According to N12, trigonal Ca2FeO3 in P-3m1 has a total magnetic moment per atom of 0.67 μ_B/atom.